formula	system	functional	remark	result
gaseous Ni(NMe2)	name: (dimethylamido)nickel	ωB97M-V//ωB97X-D3(BJ)	-	Ni 3d AO contribution to the ionized MO (vertical ionization) 61 %; Ni 4s AO contribution to the ionized MO (vertical ionization) 36 %; RMS radius of the orbital vacated by vertical ionization 1.2 angstrom
gaseous NiHF	name: fluorohydridonickel	ωB97M-V//ωB97X-D3(BJ)	not a one-electron transition, so may not be a spectrum's first strong band	Ni 3d AO contribution to the ionized MO (vertical ionization) 80 %; F 2p AO contribution to the ionized MO (vertical ionization) 19 %; RMS radius of the orbital vacated by vertical ionization 0.9 angstrom
gaseous Ni(C2Me2)(CO)3	name: (2-butyne)tricarbonylnickel	ωB97M-V//ωB97X-D3(BJ)	-	Ni 3d AO contribution to the ionized MO (vertical ionization) 74 %; C 2p AO contribution to the ionized MO (vertical ionization) 11 %; C 2s AO contribution to the ionized MO (vertical ionization) 6 %; RMS radius of the orbital vacated by vertical ionization 1.3 angstrom